First-principles data

At the r2SCAN+rVV10 level, Au2Ba2AsP (P-6m2, no. 187) shows a mean Bader charge (Ba) of 1.37 e, a mean Bader charge (Au) of -0.59 e, a mean Bader charge (As) of -0.71 e and a mean Bader charge (P) of -0.85 e.
According to r²SCAN, Zn4Ba3 (Cmcm, no. 63) has a mean Bader charge (Ba) of 1.01 e and a mean Bader charge (Zn) of -0.76 e.
At the r²SCAN level, RhIn2Na3O6 (C2/m, no. 12) shows a mean Bader charge (Na) of 0.87 e, a mean Bader charge (In) of 1.87 e, a mean Bader charge (Rh) of 1.27 e and a mean Bader charge (O) of -1.27 e.
At the r²SCAN level, AlIr2TaLa (I-4m2, no. 119) shows a mean Bader charge (La) of 1.57 e, a mean Bader charge (Ta) of 1.26 e, a mean Bader charge (Ir) of -2.35 e and a mean Bader charge (Al) of 1.88 e.